DFT results

Crystal & System & Method & Remark & Binding energy offset of the nickel 2p3/2 photoemission peak from the substrate's own peak [eV] & Ni 2p3/2 initial-state shift vs. the substrate line [eV] & Screening component of the substrate-referenced nickel 2p3/2 binding-energy shift [eV] \\
\hline
clean NiSi(010) surface (indexed in Pnma with b as the shortest axis) & surface Ni atom (bonded to 4 Si, and to Ge of the adsorbate; 0.1 Å above the adsorbate-free surface's top heavy atom) beside reacted GeCl4 (split into Cl3Ge (on Ni and Si) and Cl (on Si)), at a coverage of 0.89/nm² & r2SCAN ΔSCF on r2SCAN+rVV10 geometries & its lab check passed, but had no case like this; the thin slab distorts; the surface is metastable, as it has a lower form; other products may be lower & -0.34 & -0.38 & 0.04 \\